With DFT-HSE06, we obtain for GaVO4 in C2/m a computed E$_g$ of 3.62 eV.

With DFT-HSE06, we obtain for Ir3PtAl4 in R-3m a computed E$_g$ of 0.00 eV.